Calculated properties

- Ti10VSb5 in C2, neutral Sb vacancy (next to 10 Ti), 32-atom cell: DFT (LDA) near-Fermi-level density of states (DOS, window half-width ≈ 0.4 eV) 1.131 states/eV per atom
- NaLi2InF6 in No. 146, neutral Li_Na defect, vs. pure elements, 40 atoms/cell: r2SCAN+D3(BJ) ΔEf -0.08 eV
- SrB2C2 in No. 127, (1 0 0)-oriented surface, 13.5 Å thick film: DFT-PBEsol surface energy σ 2.08 J/m2
- TlCuBiCl6 in C2, (100) surface, 13.8 Å film: GAM conduction band minimum below the vacuum level 6.35 eV